Calculated properties

A surface Hf atom (bonded to 5 O and N, and to O of the adsorbate; 1.2 Å below the adsorbate-free surface's top heavy atom) beside the adsorbed product of the step N-H* + MoO2Cl2 → N-MoO2Cl* + HCl on aminated monoclinic HfO₂(001) slab with 3.8 NH₂ and 3.8 OH per nm², both in bridge sites (adsorbed at an areal density of 0.95/nm²) was studied in PBEsol ΔSCF on r2SCAN+rVV10 geometries (remark: its lab check passed, but had no case like this; the surface is metastable, as it has a lower form; the product may have lower forms; less sure for a transition metal in a compound), where its Hf 4f7/2 chemical shift referenced to the substrate's own Hf 4f7/2 line equals -0.29 eV. Within r2SCAN ΔSCF on r2SCAN+rVV10 geometries, a Hf atom (in C8H21HfN2; bonded to H and 2 N, and to 2 O of the surface) of the adsorbed product of the step O-Hf(NEt2)3* → O-HfH(NEt2)2* + EtN=CHMe (earlier: Hf(NEt2)4 binds at O-H and loses NEt2 as HNEt2) on α-cristobalite SiO2(101) with 4.9 single silanols per nm² (coverage 0.61 per nm²) (remark: not checked against measurements; the product may have lower forms; less sure for a transition metal in a compound) is found to have a core-level Hf 4f7/2 binding-energy shift (relative to Hf bonded to 4 N in gaseous Hf(NEt2)4) of 0.82 eV, an initial-state part of the Hf 4f7/2 shift (relative to Hf bonded to 4 N in gaseous Hf(NEt2)4) of 1.16 eV and a final-state (screening) part of the Hf 4f7/2 shift (relative to Hf bonded to 4 N in gaseous Hf(NEt2)4) of -0.34 eV.